| Compound | Space group | Functional | Remark | Highest Γ-point phonon frequency [cm-1] |
|---|---|---|---|---|
| ordered Cd0.25Hg0.25Zn0.5Te | P-42m | Stillinger-Weber (force field) | without LO-TO splitting | 261 |